Within MACE-MPA-0 (machine-learned potential), Ge6 O8 Si1 in F-43m, no. 216 is found to have a mean atomic volume of 16.0 Å3/atom.